Calculated properties

Crystal & Case & Functional & Remark & Result \\
\hline
Mo(110), with half a layer of O in threefold hollows (2×1) & C atom (in C2H5O; bonded to 3 H and C) of reacted SiMe3(OEt) (split into C3H9Si (on O) and C2H5O (on Mo)), coverage 0.89 per nm² & r2SCAN+rVV10 & other products may be lower & bond length C-H 1.09 Å; bond length C-C 1.51 Å; height above the adsorbate-free surface's top heavy atom 2.2 Å \\
amorphous HfO2 bearing 6.7 OH groups per square nanometer & C atom (bonded to 3 H and C) of intact adsorbed MeCHO, coverage 0.84 per nm² & r2SCAN+rVV10 & one small patch, and a learned potential made the glass; a bond of the surface opens & bond length C-H 1.09 Å; bond length C-C 1.50 Å; height above the adsorbate-free surface's top heavy atom 0.4 Å \\
dehydrated a-SiO2 (strained, exposed Si sites, 1.4 free OH nm⁻²) & C atom (in C2H5; bonded to 3 H and C) of reacted AlEt3 (split into C4H10Al (on O) and C2H5 (on Si)), coverage 0.69 per nm² & r2SCAN+rVV10 & one small patch, and a learned potential made the glass; the surface is metastable, as it has a lower form; other products may be lower & bond length C-H 1.09 Å; bond length C-C 1.53 Å; height above the adsorbate-free surface's top heavy atom -0.1 Å \\
bare CoSi2(111), ending in a Si-Co-Si trilayer & C atom (bonded to 3 H and C) of intact adsorbed BuSH, coverage 0.91 per nm² & r2SCAN+rVV10 & - & bond length C-H 1.09 Å; bond length C-C 1.52 Å; height above the adsorbate-free surface's top heavy atom 4.2 Å \\
bare Ru(0001) & C atom (bonded to 3 H and C; one of 2 alike) of intact adsorbed SiMe3(NEt2), coverage 0.99 per nm² & r2SCAN+rVV10 & - & bond length C-H 1.09 Å; bond length C-C 1.52 Å; height above the adsorbate-free surface's top heavy atom 4.0 Å \\
amorphous Al2O3 bearing 7.2 OH groups per square nanometer & C atom (in C6H19AlN3; bonded to 3 H and N; C-N 1.48 Å; one of 2 alike) of reacted Al(NMe2)3 (turned into C6H19AlN3 (with H from the slab, on Al and O)), coverage 0.90 per nm² & r2SCAN+rVV10 & one small patch, and a learned potential made the glass; the surface is metastable, as it has a lower form; other products may be lower & bond length C-H 1.09 Å; height above the adsorbate-free surface's top heavy atom 1.7 Å \\
diamond cubic silicon & substitutional carbon impurity paired with interstitial hydrogen, charge 0, C3v symmetry & RPBE at r2SCAN's lattice & - & bond length C-H (at the defect, 64-site cell, one k-point) 1.128 Å \\
gaseous (1,5-cyclooctadiene)(ethylcyclopentadienyl)iridium (Ir(EtCp)(cod)) & C atom (bonded to H, 2 C and Ir; C-C 1.43 Å, C-Ir 2.24 Å; one of 2 alike), isolated molecule & r2SCAN+rVV10 & - & bond length C-H 1.08 Å \\